HfPt on amorphous hafnium oxide | r2SCAN with HSE06 band edges (remark: a learned potential made the glass; doubtful) | Schottky barrier height for holes: 4.28 eV
BeZn2P2 (space group P42/nmc) | DFT (r2SCAN) | misfit strain for the best symmetry-preserving match to Si(001): 0.5 % | misfit strain ε on Si(001) (optimal simple match with symmetry preserved): 0.5 % | strain ε at the optimal simple lattice match with Si(001): 0.5 %
AlRh on amorphous HfO2 | DFT (r2SCAN) (remark: a learned potential made the glass; this method failed a lab check: effective work function on HfO₂) | Φ$_{m}$,eff: 3.99 eV
Ru$_{5}$Si$_{3}$(010)/strontium oxide (100) interface | r2SCAN+rVV10 | closest atomic contact across the interface: 1.69 angstrom | interfacial dipole: 2.52 eV
Ta$_{3}$Si (space group P4$_{2}$/n, No. 86) | DFT (r2SCAN) | rigidity modulus: 96 GPa | E-modulus: 252 GPa
hexagonal boron nitride (0001)/tellurium(10$\bar{1}$0) | r2SCAN+rVV10 with HSE06 band edges | valence band offset (film relative to the substrate): -1.97 eV | conduction band offset (film relative to the substrate): 3.14 eV
arsenic trisulfide (010)/zinc orthostannate (010) [spinel (110)] interface | r2SCAN+rVV10 | work per unit area to separate the interface into two free surfaces: 0.717 J m-2 | closest atomic contact across the interface: 1.82 angstrom | interfacial dipole: 0.226 eV
cesium chloride (110)/barium zincate (10$\bar{1}$0) interface, coincidence cell 4 | r2SCAN+rVV10 | work per unit area to separate the interface into two free surfaces: 0.694 J m-2 | closest atomic contact across the interface: 2.48 angstrom | interfacial dipole: -0.390 eV
LaPt$_{2}$(100)/copper aluminum ditelluride (001) interface | r2SCAN+rVV10 | closest atomic contact across the interface: 2.45 angstrom
Fm-3m HfC(100) on P63/mmc BN(0001) | r2SCAN+rVV10 | closest atomic contact across the interface: 3.53 angstrom | interfacial dipole: 0.488 eV
magnesium chloride (0001)/bismuth sulfide (100) | r2SCAN+rVV10 with HSE06 band edges | valence band offset (film relative to the substrate): -2.84 eV | conduction band offset (film relative to the substrate): 2.54 eV
calcium zirconate (100)/copper tungsten sulfide (001) | r2SCAN+rVV10 with HSE06 band edges | valence band offset (film relative to the substrate): -0.974 eV | conduction band offset (film relative to the substrate): 2.36 eV